Simulation summary

At the vdW-DF-cx level, clinopyroxene CrLiGe$_{2}$O$_{6}$ (space group P2$_{1}$/c) (remark: in its own antiferromagnetic order) shows a total magnetic moment per atom of 0.00 μB per atom.
At the BLYP level, perovskite rubidium manganese trifluoride (space group Pm-3m) (remark: in its own antiferromagnetic order) shows a total magnetic moment per atom of 0.00 μB per atom.
According to r2SCAN+rVV10, SmRh2 (space group Fd-3m) (remark: 4f moments left out) has a total magnetic moment per atom of 0.00 μB per atom. Experimentally, SmRh2 (Fd-3m) has a saturation moment per atom of 0.177 μB (cubic Laves).
According to r2SCANh, NaCrSi2O6 (space group C2/c) has a total magnetic moment per atom of 0.30 μB per atom.
According to HSE06+D3, CeOs4P12 (space group Im-3) (remark: in its own antiferromagnetic order) has a total magnetic moment per atom of 0.00 μB per atom.
At the PBE+U level, MnCoNiLi$_{3}$O$_{6}$ (space group C2) (remark: in its own antiferromagnetic order) shows a total magnetic moment per atom of 0.00 μB per atom.
According to DFT-LDA, zircon-type europium vanadate has a total magnetic moment per atom of 1.00 μB per atom.
At the LAK level, rutile-type iridium dioxide (remark: in its own antiferromagnetic order) shows a total magnetic moment per atom of 0.00 μB per atom.